Calculated properties

Task: estimate the r2SCAN+rVV10 result for GdOCl (space group P4/nmm).
Answer: bulk modulus B$_0$ 88 GPa